First-principles data

## near-interfacial V_O defect with one H atom added, a-ZrO$_{2}$ on a-Al$_{2}$O$_{3}$, distance from interface 1 into the amorphous Al$_{2}$O$_{3}$: 0.1 Å
r2SCAN meta-GGA results
remark: one site in one model; shallow levels aren't counted; the passivant doesn't stay bonded at the defect; the defect moves or rebonds away from this site; includes a wider rearrangement of the stack
stable charge with the Fermi level at the VBM of amorphous ZrO2: 3 e
stable charge with the Fermi level at the CBM of amorphous ZrO2: -1 e